{"compound": "SiC", "system": "Ar migration by the interstitial mechanism, 4H, charge 0", "method": "RPA+ on r²SCAN's orbitals", "remark": "At the highest saddle the closed shell isn't the lowest electronic state; this method missed its lab check", "migration barrier in the (0 0 1) plane [eV]": 1.98}